Calculated properties

formula & system & theory & remark & result \\
\hline
amorphous oxide of In and Ga in the atomic ratio 1:1 & O atom (bonded to 4 In; 3.91 Å from the defect) at interstitial H (charge -1; as H on metal; nearest metals In at 1.7 Å, Ga at 2.7 Å, In at 2.8 Å, Ga at 2.8 Å and Ga at 3.4 Å) & HSE06 on r2SCAN geometries & such values missed their lab check; a learned potential made the glass; usually not the lowest form at this charge & C_Q(¹⁷O) -2.80 MHz \\
amorphous In-Ga-Zn oxide (In:Ga:Zn = 2:3:1) & O atom (bonded to 2 In, 1 Ga and 1 Zn at 1.86 to 2.39 Å), defect-free, quenched sample 4 & HSE06 on r2SCAN geometries & such values missed their lab check; a learned potential made the glass & C_Q(¹⁷O) 3.68 MHz \\
am-Ga$_2$O$_3$ & O atom (bonded to 3 Ga at 1.84 to 2.00 Å) (the lower in coupling of 2 such), defect-free, quenched sample 8 & HSE06 on r2SCAN geometries & such values missed their lab check; a learned potential made the glass; the sign means little, as η is near 1 & C_Q(¹⁷O) 5.44 MHz \\
amorphous oxide of Ga and Zn in the atomic ratio 5:1 & O atom (bonded to 2 Ga and 1 Zn; 2.98 Å from the defect) at interstitial H (charge +1; as a hydroxyl; nearest metals Ga at 2.4 Å, Zn at 2.5 Å, Ga at 3.0 Å, Ga at 3.1 Å and Ga at 3.2 Å) & r2SCAN meta-GGA & such values missed their lab check; a learned potential made the glass & C_Q(¹⁷O) 5.63 MHz; EFG tensor asymmetry 0.44 \\
amorphous oxide of Ga and Zn in the atomic ratio 1:5 & O atom (bonded to 1 Ga and 3 Zn; 2.83 Å from the defect) at an O vacancy holding two H (charge 0; as two H on metals; the missing O was bonded to 1 Ga and 3 Zn; nearest metals Ga at 1.6 Å, Zn at 2.1 Å, Zn at 2.2 Å, Zn at 3.0 Å and Zn at 3.5 Å) & r2SCAN meta-GGA & such values missed their lab check; a learned potential made the glass; includes a lasting rearrangement of the glass & C_Q(¹⁷O) 3.25 MHz; EFG tensor asymmetry 0.34 \\
amorphous oxide of In and Ga in the atomic ratio 1:2 & O atom (bonded to 4 In at 2.10 to 2.50 Å), defect-free, quenched sample 6 & r2SCAN meta-GGA & such values missed their lab check; a learned potential made the glass & C_Q(¹⁷O) 3.10 MHz; EFG tensor asymmetry 0.64 \\
amorphous oxide of In and Zn in the atomic ratio 1:2 & O atom (bonded to 1 In and 4 Zn; 2.44 Å from the defect) at interstitial H (charge +1; as a hydroxyl; nearest metals Zn at 2.4 Å, Zn at 2.5 Å, Zn at 2.6 Å, Zn at 2.7 Å and In at 2.7 Å) & r2SCAN meta-GGA & such values missed their lab check; a learned potential made the glass & C_Q(¹⁷O) 2.51 MHz; EFG tensor asymmetry 0.54 \\
amorphous oxide of In and Ga in the atomic ratio 1:5 & O atom (bonded to 1 In and 2 Ga; 2.99 Å from the defect) at an O vacancy holding two H (charge 0; as two H on metals; the missing O was bonded to 3 Ga; nearest metals Ga at 1.9 Å, Ga at 2.0 Å, Ga at 2.1 Å, Ga at 3.7 Å and Ga at 3.9 Å) & r2SCAN meta-GGA & such values missed their lab check; a learned potential made the glass & C_Q(¹⁷O) 5.35 MHz; EFG tensor asymmetry 0.71 \\
amorphous Ga-Zn oxide (Ga:Zn = 2:1) & O atom (bonded to 3 Ga; 3.40 Å from the defect) at interstitial H (charge -1; as H on metal; nearest metals Ga at 1.5 Å, Zn at 2.2 Å, Ga at 2.7 Å, Ga at 3.2 Å and Zn at 3.7 Å) & r2SCAN meta-GGA & such values missed their lab check; a learned potential made the glass; usually not the lowest form at this charge & C_Q(¹⁷O) 4.11 MHz; EFG tensor asymmetry 0.18 \\
amorphous InGaZnO_x (In/Ga/Zn molar ratio 2/1/3) & O atom (bonded to 1 In and 3 Zn; 2.73 Å from the defect) at an O vacancy holding two H (charge +2; as one H on metal and a hydroxyl; the missing O was bonded to 3 In and 1 Zn; nearest metals In at 2.1 Å, In at 2.1 Å, Zn at 2.5 Å, In at 2.6 Å and Zn at 3.2 Å) & LAK on r2SCAN geometries & such values missed their lab check; a learned potential made the glass & C_Q(¹⁷O) -0.73 MHz \\
amorphous In-Ga-Zn oxide (In:Ga:Zn = 3:1:1) & O atom (bonded to 2 In and 1 Ga; 2.82 Å from the defect) at an O vacancy holding one H (charge -1; as H on metal; the missing O was bonded to 2 In and 2 Zn; nearest metals Zn at 1.9 Å, In at 2.2 Å, In at 2.3 Å, Zn at 2.3 Å and Zn at 3.0 Å) & HSE06 on r2SCAN geometries & such values missed their lab check; a learned potential made the glass; it may ionize in a larger cell; metals trap two of the electrons, and in HSE06 such forms are almost never as stable as charge +1 & C_Q(¹⁷O) 2.71 MHz \\
amorphous oxide of In and Zn in the atomic ratio 2:1 & O atom (bonded to 1 In and 3 Zn; 3.43 Å from the defect) at an O vacancy holding one H (charge +1; as H on metal; the missing O was bonded to 3 In and 1 Zn; nearest metals In at 2.1 Å, Zn at 2.4 Å, In at 2.6 Å, In at 2.7 Å and In at 3.0 Å) & LAK on r2SCAN geometries & such values missed their lab check; a learned potential made the glass; includes a lasting rearrangement of the glass & C_Q(¹⁷O) 1.80 MHz \\